Computed values

Within HISS, the Ga2BP3(010) surface (Cm) (10.9 Å film) is found to have a calculated lowest direct bandgap of 1.950 eV.
the barium nickel trioxide(11-20) surface (P63mc) (8.4 Å film) was studied in HSE06, where its calculated lowest direct bandgap equals 2.551 eV.
The (11-20) facet of sodium lithium beryllium phosphide (NaLiBe2P2) (P-3m1) (7.3 Å film) was studied in LDA, where its calculated lowest direct bandgap equals 1.476 eV.
Within HSE06, BeCd2SeTe2 (I-4m2) is found to have a calculated lowest direct bandgap of 1.791 eV and a directionally averaged hole effective mass (harmonic mean) of 0.281 m₀.
Within HSE06, the Al2BP3(100) surface (Imm2) (5.4 Å film) is found to have a calculated lowest direct bandgap of 1.034 eV.
Within r²SCAN+D3(BJ)-ATM, a sheet of GeBiTe3 (P-31m) (1 layer) is found to have a calculated lowest direct bandgap of 1.722 eV.
the HgZn2SSe2(010) surface (Cm) (4.0 Å film) was studied in HISS, where its calculated lowest direct bandgap equals 3.232 eV.
the Cu2GeS2Se(010) surface (Imm2) (11.2 Å film) was studied in r2SCAN (remark: doubtful: the gap is so narrow that the bands may be crossed or inverted), where its calculated lowest direct bandgap equals 0.137 eV.